SrTiO₃ (space group Pm3̄m) (cubic perovskite, (110)[001] shear, remaining stress components relaxed) was studied in HSE06 on r2SCAN geometries (remark: the same calculation in r2SCAN missed its lab check; in r2SCAN the structure is unstable, or nearly so, even before it's strained; another distortion may set in much earlier; earlier instabilities weren't tested), where its theoretical shear strength estimated at the r2SCAN peak-stress strain equals 40.8 GPa.